{"compound": "am-InGaZnO4", "system": "O atom (bonded to 1 In, 1 Ga and 1 Zn; 2.71 Å from the defect) at an O vacancy holding one H (charge +1; as H on metal; the missing O was bonded to 1 Ga and 2 Zn; nearest metals Ga at 1.7 Å, Zn at 2.2 Å, Zn at 2.3 Å, Ga at 3.2 Å and Ga at 3.4 Å)", "method": "r²SCAN", "remark": "such values missed their lab check; a learned potential made the glass", "¹⁷O NMR quadrupolar coupling parameter C_Q [MHz]": 2.29, "EFG asymmetry parameter η": 0.66}